Crystal & Space group & System & Method & Result & experimental value \\
\hline
K3Cu3SeS2 & No. 63 & - & r2SCAN+rVV10 & bulk modulus 47 GPa & - \\
BiGeTe3 & No. 36 & - & HSE06 & calculated band gap 0.88 eV & - \\
Ta2Nb2V7Ge & No. 156 & - & r2SCAN & volume 15.0 Å³ per atom & - \\
LuBiCl6 & No. 146 & gap: own, wavelength: 193, period: 100, width: 30, height: 150 & Meep, on r2SCAN & wire-grid extinction ratio at 193 nm 32.9 dB; wire-grid transmittance at 193 nm 29 % & - \\
SrLaAlO4 & No. 107 & - & HSE06 & net magnetic moment 0.00 μB per atom & - \\
SiTe2 & P21/c & temperature: 300 & r2SCAN & lattice thermal conductivity along c at 300 K by the Boltzmann equation in r2SCAN 0.70 W/(m K) & - \\
Ta2WB2 & No. 127 & - & r2SCAN & net magnetic moment 0.00 μB per atom & - \\
Lu7BiMo4O24 & No. 5 & - & r2SCAN+U & net magnetic moment 0.00 μB per atom & - \\
LuZn3Hf3F21 & C2/c & - & PBE0 & formation energy -3.53 eV per atom & - \\
SbTe4 & C2/m & (20-3) surface & r2SCAN+rVV10 & surface energy 0.31 J/m² & - \\
SrMgZn2O4 & Pmn21 & - & r2SCAN & shear modulus 31 GPa; Young's modulus 85 GPa & - \\
Y3AgCuAuTe6 & No. 1 & - & strained cells' stresses (r2SCAN) & longitudinal modulus, as AMSET was given it 74 GPa & - \\
Mn2NH & No. 166 & - & r2SCAN & density 5.95 g/cm³; energy above competing phases 72 meV/atom; cohesive energy 3.70 eV/atom; states at Fermi level 0.30 per eV per atom & - \\
Al4SiO8 & No. 115 & - & r2SCAN & density 3.78 g/cm³; energy above competing phases 60 meV/atom; cohesive energy 6.40 eV/atom & Al4SiO8 (2:1 mullite, Pbam): density = 3.125 g/cm³ (298 K, X-ray diffraction) \\
LiCuBe6Al & I41md & - & isotropic Eliashberg theory in r2SCAN & superconducting temperature by isotropic Eliashberg theory in r2SCAN 0.6 K & - \\
Be5O4F2 & No. 38 & - & r2SCAN & bulk modulus 164 GPa & - \\
Gd3BiO3 & No. 12 & - & r2SCAN & bulk modulus 98 GPa & - \\
Zn2SnGeP4 & No. 82 & - & HSE06+D3 & calculated band gap 1.97 eV & - \\
Hf2WB6 & No. 166 & - & r2SCAN & density 11.85 g/cm³; energy above competing phases 100 meV/atom; cohesive energy 7.16 eV/atom; states at Fermi level 0.25 per eV per atom & - \\
alpha-Li3CrF6 & - & - & harmonic phonons (r2SCAN+U, with PBEsol+U's Born charges) & lowest optical phonon at Γ (negative if imaginary) by r2SCAN+U 76 cm⁻¹; highest phonon at Γ without the LO shift by r2SCAN+U 641 cm⁻¹; lowest phonon among the waves that double the cell (negative if imaginary) by r2SCAN+U 51 cm⁻¹; most imaginary phonon (negative, or 0 if there is none) by r2SCAN+U 0 cm⁻¹; top of the phonon spectrum by r2SCAN+U 667 cm⁻¹; mean phonon frequency by r2SCAN+U 327 cm⁻¹ & - \\
Li2PtSi & F-43m & spin-orbit: if heavy & the bands' velocities (r2SCAN, with PBEsol's spin-orbit correction) & plasma energy in r2SCAN, with any correction for spin-orbit coupling 7.46 eV & - \\
Na16In4GeTe12 & No. 197 & - & r2SCAN & formation energy -0.91 eV per atom & - \\
Cu3GaTe4 & No. 121 & spin-orbit: if heavy & the bands' velocities (r2SCAN, with PBEsol's spin-orbit correction) & plasma energy in r2SCAN 3.47 eV & - \\
Cs4HgCdSn2 & No. 12 & - & r2SCAN+rVV10 & volume 44.7 Å³ per atom & - \\